DFT results

orthorhombic NbTaN2 in Cmc21, No. 36, hafnium replacing tantalum, on 1 of 8 sublattice sites
functional: MACE-MPA-0 (machine-learned potential)
energy of substitution: -0.60 eV